formula & space group & case & method & remark & result \\
\hline
HfCo$_5$ & F$\bar{4}$3m & - & optB86b-vdW & - & volume 12.2 Å³/atom \\
Sr$_2$CuInO$_3$S & P4/nmm & - & HSE & - & formation energy -1.93 eV/atom \\
InGaB$_2$P$_4$ & P1 & - & GGA-PBEsol & - & volume 16.5 Å³/atom \\
TaVGe & Imma & - & LDA & doubtful: it includes the strain energy of another functional's geometry & formation energy -0.28 eV/atom \\
Mn$_6$ZnSiN$_2$ & P4/mmm & - & MACE-MPA-0 (machine-learned potential) & - & lowest optical phonon at the zone centre (negative if imaginary) 98.14 cm⁻¹ \\
delafossite PtCoO$_2$ & - & - & HSE & - & volume 10.2 Å³/atom \\
Cu$_2$TiS$_3$ & Cc & - & GGA-PBEsol & - & theoretical smallest direct gap 0.707 eV \\
Mo$_7$RhNi$_2$ & P3m1 & - & GGA-PBEsol & - & volume 14.3 Å³/atom \\
ZrTa$_3$Zn$_2$ & Fmm2 & - & r²SCAN & - & volume 17.3 Å³/atom \\
CoNi$_5$Ir & I4mm & - & r²SCAN & - & density of states within about 0.2 eV of the Fermi level 1.218 states/eV per atom; spin polarisation near the Fermi level -59.45 %; largest spin moment on one atom 1.983 μB \\
ordered GeSe$_{0.5}$Te$_{0.5}$ & Pmn2$_1$ & - & vdW-DF3-opt1 & - & volume 25.2 Å³/atom \\
SrMg2P2 & I4/mmm & on the lattice of BaMg2P2 & GGA-PBEsol & - & hole mass (harmonic mean over directions) 0.489 m_e \\